Ba2InUS6 (P2_1/c) | DFT (r2SCAN) | largest site-resolved magnetic moment: 1.20 μ_B | magnetic polarization J: 0.00 T | magnetic energy difference ΔE = E_other − EFM (lowest-energy other order): -4 meV per magnetic atom
BaMg2Bi2(011) slab (Pnma) | DFT (r2SCAN) | ionization potential: 3.40 eV
TaSbO5(100) slab (Cc) | DFT (r2SCAN) (remark: may be polar) | specific surface energy: 1.21 J/m²
Ti3Po2O10 (Pbcn) | hybrid DFT (HSE06) | calculated minimum direct energy gap: 3.76 eV | calculated fundamental gap including spin–orbit effects: 2.84 eV | density: 6.93 g/cc | energy relative to competing phases: 23 meV atom⁻¹
Ba3MgHf6Ta2O21 (P6_3/mcm) | DFT (r2SCAN) | V/N: 14.2 Å³ per atom
Cu2HgSiTeS3(110) slab (Cm) | DFT (r2SCAN) | specific surface energy: 0.33 J/m²
CsCuO (Cmcm) | r2SCAN+U | density: 4.53 g/cc
SrFe2OS2 (Pmmn) | DFT (r2SCAN) | E_form: -1.50 eV/atom
CuSi2P3 (P31) | r2SCAN+rVV10, without spin-orbit coupling, at 300 K | electron density-of-states effective mass: 1.93 m₀ | density of states effective mass of holes mdh: 0.60 m₀
DyNi4In (F-43m) | DFT (r2SCAN) | G-modulus: 60 GPa | Young's modulus E: 159 GPa
Cs4NiVO6 (P-1) | r2SCAN+U (remark: the magnetic order is undecided) | net magnetization: 0.08 Bohr magnetons per atom
Ac2Rh3PdGe4 (P-4m2) | linear response in r2SCAN | λ: 0.87
Mo8BS16Br3 (R3) | hybrid DFT (HSE06) | calculated minimum direct energy gap: 2.11 eV
Li2HgSiSe4 (I-4) | r2SCAN+rVV10 | E_form: -0.82 eV/atom
RbAu2PO4 (I-42d) | DFT (r2SCAN) | net magnetization: 0.00 Bohr magnetons per atom
Cu2ZnBSe3Cl(010) slab (Pmn2_1) | DFT (r2SCAN) | ionization potential: 5.06 eV
RbPbAu3Si2Te6 (P312) | r2SCAN+rVV10 | calculated band gap: 1.25 eV
Ba2AgBi (Fm-3m), element: Ag | r2SCAN+rVV10, harmonic | RMS displacement of Ag along one axis at 298 K (r2SCAN): 0.184 Å
HfTa2Sb (Cmcm) | DFT (PBEsol) | net magnetization: 0.00 Bohr magnetons per atom
Mn5TiO12 (Cmmm) | hybrid DFT (HSE06) | V/N: 9.3 Å³ per atom
Ca2FePdH6 (P-3m1) | hybrid DFT (HSE06) | calculated minimum direct energy gap: 1.99 eV
W2CuGaAl4 (P4_2/mcm) | DFT (r2SCAN) | V/N: 14.3 Å³ per atom
V3Ru5CuGe (R3m) | DFT (r2SCAN) | bulk modulus: 266 GPa
Na2B14P2O5N14H2 (P-1) | hybrid DFT (HSE06) | calculated minimum direct energy gap: 5.81 eV
AuCu3-type LuGa3(110) slab | DFT (PBEsol) | work function φ: 4.11 eV
alpha-AgSbS2 (C2/c), (101) surface | r2SCAN+rVV10 | ionization potential: 5.17 eV
TiPdPb(111) slab (Fmm2) | DFT (r2SCAN) (remark: may be polar) | specific surface energy: 1.32 J/m²
BaCaTaN3 (P2_1/c) | hybrid DFT (HSE06) | calculated minimum direct energy gap: 3.40 eV
La4Ni3O10 (Cmce) | DFT (r2SCAN) (remark: the magnetic order is undecided) | net magnetization: 0.24 Bohr magnetons per atom
BeB6C (C2/m) | DFT (r2SCAN) | density: 2.53 g/cc | energy relative to competing phases: -39 meV atom⁻¹ | cohesive energy: 6.26 eV/atom
CaTi2NbIn2 (P4/mmm) | DFT (PBEsol) | E_form: -0.26 eV/atom
BaHgGeSe4(110) slab (Ama2) | r2SCAN+rVV10 | specific surface energy: 0.39 J/m²